Simulation summary

Calculations on the (001) facet of monoclinic Cu6 Ni1 in C2/m, monoclinic (thickness t = 22.5 Å) with DFT (PBEsol) yield a nearest-neighbor distance averaged over all atoms of 2.479 angstrom, a slab thickness d between the centres of the outermost atoms of 21.23 angstrom and a shortest interatomic distance d_min of 2.447 angstrom.
Calculations on the (10-10) facet of rhombohedral Ba1 Ni3 in R-3m, rhombohedral (thickness t = 11.7 Å) with DFT (r2SCAN) yield a nearest-neighbor distance averaged over all atoms of 2.447 angstrom, a slab thickness d between the centres of the outermost atoms of 10.85 angstrom and a shortest interatomic distance d_min of 2.255 angstrom.
With DFT (r2SCAN), we obtain for the (11-20) facet of wurtzite AlP (thickness t = 11.6 Å) a nearest-neighbor distance averaged over all atoms of 2.332 angstrom, a slab thickness d between the centres of the outermost atoms of 9.956 angstrom and a shortest interatomic distance d_min of 2.289 angstrom.
Calculations on the (010) facet of orthorhombic O3 V1 Zn1 in Cmcm, orthorhombic (thickness t = 20.3 Å) with hybrid DFT (HSE06) yield a nearest-neighbor distance averaged over all atoms of 1.808 angstrom, a slab thickness d between the centres of the outermost atoms of 19.89 angstrom and a shortest interatomic distance d_min of 1.569 angstrom.
Calculations on the (110) facet of tetragonal Cu1 Rh8 in I4/mmm, tetragonal (thickness t = 22.6 Å) with DFT (r2SCAN) yield a nearest-neighbor distance averaged over all atoms of 2.639 angstrom, a slab thickness d between the centres of the outermost atoms of 20.65 angstrom and a shortest interatomic distance d_min of 2.586 angstrom.
Calculations on the (101) facet of tetragonal Li1 S2 Y1 in I41/amd, tetragonal (thickness t = 9.7 Å) with hybrid DFT (HSE06) yield a nearest-neighbor distance averaged over all atoms of 2.557 angstrom, a slab thickness d between the centres of the outermost atoms of 8.431 angstrom and a shortest interatomic distance d_min of 2.437 angstrom.
Calculations on the (010) facet of monoclinic As2 Ta1 in C2/m, monoclinic (thickness t = 8.4 Å) with DFT (r2SCAN) yield a nearest-neighbor distance averaged over all atoms of 2.555 angstrom, a slab thickness d between the centres of the outermost atoms of 7.103 angstrom and a shortest interatomic distance d_min of 2.440 angstrom.
Calculations on the (10-10) surface of Pb2SnS2Te in P-3m1 (14.8 Å film) with hybrid DFT (HSE06) yield a nearest-neighbor distance averaged over all atoms of 2.789 angstrom, a slab thickness d between the centres of the outermost atoms of 13.81 angstrom and a shortest interatomic distance d_min of 2.595 angstrom.
With DFT (r2SCAN), we obtain for the (110) facet of tetragonal Pd1 Ru1 Zr2 in P4/mmm, tetragonal (thickness t = 9.1 Å) a nearest-neighbor distance averaged over all atoms of 2.740 angstrom, a slab thickness d between the centres of the outermost atoms of 7.044 angstrom and a shortest interatomic distance d_min of 2.627 angstrom.
With DFT (PBEsol), we obtain for a (100) film of Ba2MgF6 (about 8 Å thick (on the ordered crystal's own axes), with Cl for the outermost F) a nearest-neighbor distance averaged over all atoms of 2.248 angstrom, a separation of the outermost nuclei along the surface normal of 8.144 angstrom and a distance from a substituent to the closest unsubstituted atom of the slab of 2.920 angstrom.
Calculations on the (001) facet of orthorhombic In2 Ir1 Sr1 in Cmcm, orthorhombic (thickness t = 8.0 Å) with DFT (r2SCAN) yield a nearest-neighbor distance averaged over all atoms of 2.802 angstrom, a slab thickness d between the centres of the outermost atoms of 6.946 angstrom and a shortest interatomic distance d_min of 2.692 angstrom.
With DFT (PBEsol), we obtain for a slab model of the (001) surface of Tm (approximately 8 Å thick, with Y on the outermost Tm sites) a nearest-neighbor distance averaged over all atoms of 3.395 angstrom, a separation of the outermost nuclei along the surface normal of 4.579 angstrom and a distance from a substituent to the closest unsubstituted atom of the slab of 3.395 angstrom.
With hybrid DFT (HSE06), we obtain for the (010) facet of orthorhombic Ni1 O6 V2 in Amm2, orthorhombic (thickness t = 10.7 Å) a nearest-neighbor distance averaged over all atoms of 1.718 angstrom, a slab thickness d between the centres of the outermost atoms of 10.70 angstrom and a shortest interatomic distance d_min of 1.546 angstrom.
With DFT (PBEsol), we obtain for a slab model of the (100) surface of In1 Sc2 Zr1 (~13 Å thick ({110} of the parent tetragonal lattice), outermost Sc replaced by Ti) a nearest-neighbor distance averaged over all atoms of 2.968 angstrom, a separation of the outermost nuclei along the surface normal of 10.89 angstrom and a distance from a substituent to the closest unsubstituted atom of the slab of 2.856 angstrom.
Calculations on the (100) facet of orthorhombic Ir1 S1 Sb1 in Pca21, orthorhombic (thickness t = 9.0 Å) with hybrid DFT (HSE06) yield a nearest-neighbor distance averaged over all atoms of 2.392 angstrom, a slab thickness d between the centres of the outermost atoms of 7.576 angstrom and a shortest interatomic distance d_min of 2.262 angstrom.
With DFT (r2SCAN), we obtain for the (010) facet of monoclinic F1 N2 Sr2 in C2/c, monoclinic (thickness t = 4.2 Å) a nearest-neighbor distance averaged over all atoms of 1.985 angstrom, a slab thickness d between the centres of the outermost atoms of 2.664 angstrom and a shortest interatomic distance d_min of 1.307 angstrom.
Calculations on the (11-20) facet of rhombohedral N4 Ti2 V1 Zr1 in R-3m, rhombohedral (thickness t = 4.5 Å) with DFT (r2SCAN) yield a nearest-neighbor distance averaged over all atoms of 2.048 angstrom, a slab thickness d between the centres of the outermost atoms of 3.102 angstrom and a shortest interatomic distance d_min of 1.942 angstrom.
With DFT (PBEsol), we obtain for the (001) facet of monoclinic Bi3 Ga1 O6 in P21/c, monoclinic (thickness t = 16.2 Å) a nearest-neighbor distance averaged over all atoms of 2.072 angstrom, a slab thickness d between the centres of the outermost atoms of 15.45 angstrom and a shortest interatomic distance d_min of 1.894 angstrom.
Calculations on the (001) facet of FeVO4-IV (thickness t = 4.8 Å) with DFT (PBEsol) (remark: not the ground state) yield a nearest-neighbor distance averaged over all atoms of 1.728 angstrom, a slab thickness d between the centres of the outermost atoms of 4.052 angstrom and a shortest interatomic distance d_min of 1.703 angstrom.
Calculations on the (101) facet of tetragonal Ge1 Si1 Ti4 in P4/mcc, tetragonal (thickness t = 5.8 Å) with DFT (r2SCAN) yield a nearest-neighbor distance averaged over all atoms of 2.568 angstrom, a slab thickness d between the centres of the outermost atoms of 4.433 angstrom and a shortest interatomic distance d_min of 2.521 angstrom.
With DFT (r2SCAN), we obtain for the (110) facet of tetragonal C1 Ge1 Si1 in I41md, tetragonal (thickness t = 5.9 Å) a nearest-neighbor distance averaged over all atoms of 1.876 angstrom, a slab thickness d between the centres of the outermost atoms of 5.006 angstrom and a shortest interatomic distance d_min of 1.760 angstrom.
Calculations on the (110) facet of zinc blende AlAs (thickness t = 16.1 Å) with DFT (r2SCAN) yield a nearest-neighbor distance averaged over all atoms of 2.442 angstrom, a slab thickness d between the centres of the outermost atoms of 14.48 angstrom and a shortest interatomic distance d_min of 2.417 angstrom.
Calculations on the (010) surface of Zr3MoC2N2 in Cm (8.0 Å film) with DFT (r2SCAN) yield a nearest-neighbor distance averaged over all atoms of 2.098 angstrom, a slab thickness d between the centres of the outermost atoms of 6.521 angstrom and a shortest interatomic distance d_min of 1.868 angstrom.
Calculations on the (100) facet of cubic Ca3 Ir4 Sn4 in I-43m, cubic (thickness t = 8.0 Å) with DFT (r2SCAN) yield a nearest-neighbor distance averaged over all atoms of 2.747 angstrom, a slab thickness d between the centres of the outermost atoms of 7.311 angstrom and a shortest interatomic distance d_min of 2.525 angstrom.